First-principles data

Task: estimate the r2SCAN result for interstitial Cu at the (10-12) twin boundary in WC-type TaN (most stable site, one solute atom per 0.69 nm²).
Answer: distance between the copper solute and its closest nitrogen neighbor 1.94 Å, distance between the copper solute and its closest tantalum neighbor 2.35 Å, Bader charge on the Cu solute atom -0.98 e, Hirshfeld-partitioned magnetic moment of solute Cu 0.00 μ_B and Voronoi polyhedral volume of the Cu solute atom 12.7 Å³